## Ti substituting for Ni at the (011) twin boundary in MnP-type NiSi, substituting on the most open Ni site, one solute atom per 0.66 nm²
r²SCAN results
remark: not checked against measurements
segregation energy from a substitutional site in bulk NiSi (negative if bound): -0.38 eV